DFT results

* cubic BAs, vacant B lattice site, charge state -3: GGA-PBEsol (remark: from a small supercell, whose images affect the defect strongly; a lower structure may have been missed; this charge state may not be the stable one) distance from the vacant site to As (the 4 nearest As) 1.94 Å
* GaAs, vacant Ga lattice site, charge state -3: HSE (remark: from a small supercell, whose images affect the defect strongly; a lower structure may have been missed; this charge state may not be the stable one) distance from the vacant site to As (the 4 nearest As) 2.19 Å
* AlAs, vacant Al lattice site, charge state -3: GGA-PBEsol (remark: a lower structure may have been missed; this charge state may not be the stable one) distance from the vacant site to As (the 4 nearest As) 2.19 Å